Crystal; Symmetry; Method; Energy of formation [eV per atom]
FeCuC (iron copper carbide); P21/m, No. 11; DFT (r2SCAN); 0.0
Ba4Hf3Ta8O23 (barium hafnium tantalum oxide); P-3m1, No. 164; DFT (r2SCAN); -3.1